Simulation summary

| crystal | symmetry | theory | remark | energy of mixing from HfRhGe and HfRhSi in the P-62m structure [meV/atom] |
|---|---|---|---|---|
| Hf3Rh3SiGe2 | P-6 | r2SCAN meta-GGA | doubtful: the cell and its end members may not have kept one structure | -1.266 |